At the MEAM (force field) level, CoCu (Imma) shows a polycrystalline shear modulus in the Voigt-Reuss-Hill approximation of 70.80 GPa, an E_Hill of 187.8 GPa, a Γ-point frequency of the computational cell's topmost phonon branch of 239.8 cm^-1, a ΔE relative to the R-3m configuration of 30.62 meV atom⁻¹, an isotropic Poisson ratio (VRH) of 0.326 and a speed of sound (longitudinal, polycrystalline) of 5.606 km/s.

According to PET-OMat-S (machine-learned potential), Sr2ZrVO6 (P4/mmm) has a polycrystalline shear modulus in the Voigt-Reuss-Hill approximation of 94.43 GPa, an E_Hill of 235.5 GPa, a c11 of 299.9 GPa, a c12 of 79.90 GPa, a c13 of 77.39 GPa and a c33 of 327.6 GPa.